Computed values

At the BLYP level, BST50 (Imm2) shows an electron effective mass m* of 0.87 mₑ.
At the LDA level, Pb2SnI6 (P3m1) (+1.5% biaxial strain in the (0001) plane) shows an electron effective mass m* of 0.33 mₑ.
At the r²SCAN level, Sc<sub>2</sub>CdO<sub>4</sub> (I-4) shows an electron effective mass m* of 0.60 mₑ.
According to PBE, In3GaTe4 (I422) (+3% biaxial strain in the (001) plane) (remark: doubtful: the gap is so narrow that the bands may be inverted) has an electron effective mass m* of 0.29 mₑ.
According to PBEsol, Pt<sub>2</sub>Sn<sub>2</sub>S<sub>7</sub>Se (Cm) has an electron effective mass m* of 0.43 mₑ.
According to PBE, Sn<sub>3</sub>HfO<sub>8</sub> (Immm) (using the HfTi<sub>3</sub>O<sub>8</sub> cell parameters) has an electron effective mass m* of 0.34 mₑ.
At the PBE level, Be4Se3S5 (P1) shows an electron effective mass m* of 0.38 mₑ.
At the rev-vdW-DF2 level, SbFeO<sub>3</sub> (P4mm) shows an electron effective mass m* of 1.89 mₑ.
According to RPBE, a two-dimensional crystal of PtSnS<sub>2</sub>Se<sub>2</sub> has an electron effective mass m* of 0.53 mₑ.
According to PBEsol, lanthanum niobate (Cmmm) has an electron effective mass m* of 0.77 mₑ.
According to r²SCAN, ordered Ga<sub>0.25</sub>Al<sub>0.75</sub>N (Cm) has an electron effective mass m* of 0.28 mₑ.
According to r²SCAN, ordered Si<sub>0.5</sub>Ge<sub>0.5</sub>O<sub>2</sub> (P1) (at a pressure of 4 GPa) has an electron effective mass m* of 0.54 mₑ.
At the PBEsol level, Li<sub>8</sub>S<sub>3</sub>O (Pm-3m) shows an electron effective mass m* of 0.46 mₑ.
According to PBE, Sn<sub>3</sub>PbBa<sub>2</sub>O<sub>9</sub> (P4/mmm) (+1% strain applied along the [100] axis) has an electron effective mass m* of 0.18 mₑ.
According to LDA, 2H-tungsten telluride has an electron effective mass m* of 0.46 mₑ.
According to PBE, Al<sub>2</sub>ScBiO<sub>6</sub> (R3) has an electron effective mass m* of 0.58 mₑ.